At the LAK on r²SCAN geometries level, a Zn atom (bonded to 4 O; 3.92 Å from the defect) at interstitial H (charge -1; as H on metal; nearest metals Zn at 1.6 Å, In at 1.9 Å, Zn at 2.9 Å, In at 3.1 Å and Ga at 3.2 Å) in InGaZnO4 (amorphous, quench rate = 270 K/ps) (remark: such values missed their lab check; a learned potential made the glass; usually not the lowest form at this charge) shows a nuclear quadrupole coupling constant C_Q of ⁶⁷Zn of 25.4 MHz.